DFT results

P$_4$TaVW$_2$ in P-6m2 | WC (remark: doubtful: it includes the strain energy of another functional's geometry) | formation energy: -0.7 eV/atom
RbKAuAs in P21/m, -0.75% biaxial strain in the (010) plane | LDA | theoretical band gap: 0.8 eV
AuSr in R-3m | HSE | bulk modulus: 24 GPa
Cu$_2$GeSe$_2$Te in Imm2 | optB88-vdW | volume: 25 Å³/atom